DFT results

PdPtCa2 (space group No. 123) | TM | energy of formation: -0.59 eV per atom
BeSiAs2 (space group No. 33) | PBEsol+D3(BJ) (remark: doubtful: it includes the strain energy of another functional's geometry) | energy of formation: -0.16 eV per atom
NiSc2Mg (space group No. 123) | DFT-LDA | energy of formation: -0.29 eV per atom
chalcopyrite CuBS2 | HSE06 hybrid DFT (remark: doubtful: it includes the strain energy of another functional's geometry) | energy of formation: -0.45 eV per atom
GaGe2Sb (space group No. 122) | PBEsol+D3(BJ) (remark: doubtful: it includes the strain energy of another functional's geometry) | energy of formation: 0.07 eV per atom
InGa3BAs5 (space group Cm) | r2SCAN meta-GGA | energy of formation: -0.27 eV per atom
Be2ZnCdSe4 (space group I-4) | mBEEF | energy of formation: -0.77 eV per atom
Ag2InScSe3S (space group P1) | r2SCAN meta-GGA | energy of formation: -0.86 eV per atom
MgCrO4 (magnesium chromate) (space group No. 63) | AM05 | energy of formation: -2.19 eV per atom [experiment: MgCrO4 (phase not stated): formation enthalpy -321.1 kcal/mol (298 K)]
ScCa2C3 (space group No. 71) | MACE-MPA-0 (machine-learned potential) | energy of formation: 0.16 eV per atom
Bi2Ba3Se6 (space group No. 166) | r2SCAN+rVV10 | energy of formation: -1.44 eV per atom
Au3V (space group No. 139) | HSE06 hybrid DFT (remark: not the ground state) | energy of formation: -0.18 eV per atom
SrMg2S3 (space group No. 164) | GGA-PBEsol | energy of formation: -1.67 eV per atom
LaSF (lanthanum fluoride sulfide) (space group No. 194) | GGA-PBEsol | energy of formation: -3.13 eV per atom
BiCa2Cl (space group No. 166) | GGA-PBEsol | energy of formation: -1.38 eV per atom
Ti3N4 (space group R-3m) | PET-OMat-S (machine-learned potential) | energy of formation: -1.31 eV per atom
CuAsO4 (space group I-4) | LAK (remark: doubtful: it includes the strain energy of another functional's geometry) | energy of formation: -1.02 eV per atom
PdV8 (space group No. 139) | BLYP (remark: doubtful: it includes the strain energy of another functional's geometry) | energy of formation: -0.07 eV per atom
RbSi (space group P3m1) | MACE-MPA-0 (machine-learned potential) (remark: doubtful: it includes the strain energy of another functional's geometry) | energy of formation: 0.12 eV per atom
Al4NAs2P (space group R3m) | HSE06 hybrid DFT | energy of formation: -0.55 eV per atom
AsTe2 (space group No. 12) | HSE06 hybrid DFT | energy of formation: 0.07 eV per atom
PtPd3Ge4 (space group No. 6) | PET-MAD-S 1.6 (machine-learned potential) | energy of formation: -0.44 eV per atom
Ni4Ga3Ge (space group P4/mmm) | GGA-PBEsol | energy of formation: -0.35 eV per atom
Mn3Si4 (space group I4/mmm) | PET-OMat-S (machine-learned potential) | energy of formation: -0.41 eV per atom